Simulation summary

Q: What does PBEsol give for the (001) surface of AgGaOS (space group P21/c) (11.6 Å film)?
A: The mean nearest-neighbour (NN) spacing is 2.055 Å, the film thickness measured between the outermost atomic centers is 11.08 Å and the closest atom–atom distance is 1.743 Å.

Q: What does N12-SX give for the (100) surface of Pb4S3Se (space group P21/m) (7.9 Å film)?
A: The calculated band-gap energy is 1.9 eV.

Task: estimate the SevenNet-l3i5 (machine-learned potential) result for Zr3As2 (space group Pnma).
Answer: ΔH_f -1.1 eV/atom

Task: estimate the PBEsol result for ordered AlAs0.5Sb0.5 (space group Pmc21) (remark: doubtful).
Answer: ⟨ε_∞⟩ 11.02 and zero-frequency electronic refractive index (directional average) 3.319

Task: estimate the PBEsol result for SnZnTl2Se4 (space group I-42m).
Answer: elastic stiffness c33 79.20 GPa, elastic stiffness c44 13.80 GPa, Poisson's ratio (Hill) 0.289, longitudinal sound velocity v_l (polycrystalline) 2.672 km s⁻¹, polycrystalline transverse sound velocity 1.455 km s⁻¹ and θ_D from elastic constants 162.9 K

Task: estimate the PBEsol result for the (001) face of RuMgO4 (space group P2/c) (7.6 Å slab).
Answer: work function φ 5.7 eV

Q: What does SevenNet-0 (machine-learned potential) give for Mg2NbN3 (space group C2/c)?
A: The bulk modulus is 136 GPa.

Q: What does TASK give for the (100) face of CoLaBN (space group P4/nmm) (9.2 Å slab)?
A: The electronic DOS in a window of about ±0.2 eV centered on the Fermi energy is 0.240 states/eV per atom.

Q: What does PBEsol+DMFT give for the Au(Co) defect (next to 4 Co and 4 Ir) in GaCo2Ir (space group F-43m) (1 of 16 replaced)?
A: The maximum long-time d-shell magnetic moment in the paramagnetic phase is 1.786 Bohr magnetons and the largest unscreened (instantaneous) d-shell local moment is 1.983 Bohr magnetons.

Task: estimate the LDA result for the H(i)^{0} defect in Y8As3PS3 (space group R-3m) (relative to the pure elements, supercell of 30 atoms) (remark: doubtful: it includes the strain energy of another functional's geometry).
Answer: defect formation energy -0.8 eV

Task: estimate the GAM result for the (100) face of InNi5 (space group Cmmm) (7.3 Å slab) (remark: doubtful: it includes the strain energy of another functional's geometry).
Answer: surface energy 1.8 J/m2

Q: What does PBEsol give for the (110) face of Y4CN (space group Imma) (5.0 Å slab)?
A: The electronic DOS in a window of about ±0.2 eV centered on the Fermi energy is 0.858 states/eV per atom.

Task: estimate the rVV10 result for NaCl-type AmAs.
Answer: volume per atom 27 Å³/atom

Q: What does r2SCAN give for the O(i)^{0} defect in Pd3Mn (space group P63/mmc) (calculated in a cell of 24 atoms)?
A: The largest displacement of a host atom is 0.200 Å.

Task: estimate the r2SCAN result for the Ge(Te)^{0} defect (site 1 of 2) in GaY8Ge3Te4 (space group R-3m) (relative to the pure elements, supercell of 32 atoms).
Answer: defect formation energy 2.3 eV

Q: What does HSEsol give for a neutral B interstitial in RhZn15 (space group P312) (48-atom cell)?
A: The electronic DOS in a window of about ±0.4 eV centered on the Fermi energy is 0.179 states/eV per atom.

Q: What does PET-OMAD-S (machine-learned potential) give for AgCu4Pt (space group C2/m)?
A: The volume per atom is 13 Å³/atom.

Q: What does r²SCAN+D3(BJ)+SOC give for the (001) surface of CsAuSe2S (space group C2/c) (14.1 Å film)?
A: The electron affinity is 3.2 eV.

Task: estimate the r2SCAN result for HfLi4Hg (space group C2/m).
Answer: polycrystalline transverse sound velocity 1.325 km s⁻¹ and θ_D from elastic constants 167.1 K

Task: estimate the HSE06 result for CoTa5 (space group C2/m) (remark: doubtful: it includes the strain energy of another functional's geometry).
Answer: ΔH_f 0.1 eV/atom

Q: What does HSE06 give for a film with its surfaces parallel to the (010) planes of TiInAgS3 (around 8 Å in thickness, indices relative to the ordered structure's axes, outermost In exchanged for Li) (remark: doubtful: this k-mesh is coarse for a metal)?
A: The ionization potential (IP) is 4.8 eV.

Q: What does PBEsol+SOC give for Ba4NiSbO8 (space group P2/m)?
A: The maximum local spin moment is 0.803 Bohr magnetons and the maximum absolute site-resolved orbital moment m_orb is 0.063 Bohr magnetons.

Q: What does r2SCAN give for Ca4H6BrCl (space group C2/m)?
A: The volume per atom is 15 Å³/atom.

Q: What does LDA give for GaMg2Y3 (space group C2/m)?
A: The electronic DOS in a window of about ±0.4 eV centered on the Fermi energy is 0.870 states/eV per atom.

Q: What does HSE06 give for the H(i)^{0} defect in ordered Sc0.875Ga0.125N (space group C2/m) (calculated in a cell of 32 atoms)?
A: The calculated maximum gap around the Fermi energy is 1.142 eV and the calculated energy of the lowest unoccupied state relative to the highest occupied state is 0.000 eV.

Q: What does N12 give for the Na(Sr) defect in In2AuSrGe (space group I4mm) (1 of 5 replaced) (remark: doubtful: it includes the strain energy of another functional's geometry)?
A: The ΔE_sub is 1.4 eV.

Task: estimate the r2SCAN result for the Ag(Cu) defect in CuLaCa2 (space group P4mm) (1 of 8 replaced).
Answer: ΔE_sub -0.3 eV

Task: estimate the PBEsol result for the Sc(Ba) defect in tetragonal perovskite TiBaO3 (1 of 8 replaced).
Answer: calculated maximum gap around the Fermi energy 2.324 eV and calculated energy of the lowest unoccupied state relative to the highest occupied state 0.000 eV
Measurements on undoped TiBaO3 (tetragonal, P4mm) find a band gap of 3.3 eV.

Task: estimate the HSE06 result for the (110) face of PdTaTiHf (space group P4mm) (11.4 Å slab).
Answer: electronic DOS in a window of about ±0.2 eV centered on the Fermi energy 0.749 states/eV per atom

Q: What does rVV10 give for BiSb3Se4Cl4 (space group Cm)?
A: The ρ is 4.860 g/cm³, the mean nearest-neighbour (NN) spacing is 2.805 Å, the lattice parameter a is 12.06 Å, the unit cell dimension b is 8.200 Å, the lattice constant c is 9.300 Å and the angle β between the conventional lattice vectors a and c is 129.9 degrees.

Task: estimate the BEEF-vdW result for the (001) face of GaEu (space group C2/m) (10.5 Å slab).
Answer: work function φ 3.0 eV

Q: What does PBEsol give for the O(i)^{0} defect in Bi2PrO4Br (space group P4/mmm) (relative to the pure elements, supercell of 32 atoms)?
A: The defect formation energy is 0.6 eV.